Computed values

Ni3Cu3Sn2 in Amm2, +2.4% biaxial strain in the (100) plane / LDA / density of states N(E) averaged over approximately EF ± 0.2 eV: 0.580 states/eV per atom
AlLaO6PbTi in P42/mmc, #131 / GGA-PBEsol / atomic volume: 11.4 Å³ per atom
GeSi5 in P3m1, #156, ε_biax = +2% in the (0001) plane / GFN1-xTB (tight binding) / mh* (harmonic average over directions): 0.346 m_e / total energy per atom referenced to zero strain: 9.437 meV/atom / average in-plane stress (σxx + σyy)/2 (tensile > 0): 3.234 GPa
LiCuO2 in C2/m, at 5 GPa / GGA-PBEsol / calculated E_gap: 0.25 eV
CoFe2Ni5 in Pmmm, #47, ε_biax = -1.6% in the (100) plane / SevenNet-0 (machine-learned potential) / total energy per atom referenced to zero strain: 2.759 meV/atom / average in-plane stress (σxx + σyy)/2 (tensile > 0): -2.415 GPa
AlInO6Sn2 in R3, #146 / PET-OMat-S+D3(BJ) (machine-learned potential) / atomic volume: 12.5 Å³ per atom
HfSnO4 in Pmn21, at 20 GPa / SCAN / effective mass of electrons: 0.44 m_e
TiTaNbC3 in I4mm, +1.6% biaxial strain in the (001) plane, other dimensions held / MS2 / density of states N(E) averaged over approximately EF ± 0.2 eV: 0.332 states/eV per atom